| Crystal | System | Functional | Remark | Zn 2p3/2 relative binding energy (substrate line set to zero) [eV] |
|---|---|---|---|---|
| InGaZnO4 (amorphous, bare surface) | surface Zn atom (bonded to 3 O, and to Cl of the adsorbate; 1.8 Å below the adsorbate-free surface's top heavy atom) beside intact adsorbed SiH2Cl2, adsorption density 0.86 nm⁻² | HSE06 ΔSCF on r2SCAN+rVV10 geometries | its lab check passed, but had no case like this; one small patch, and a learned potential made the glass; at best metastable, as a reacted form is lower | 0.71 |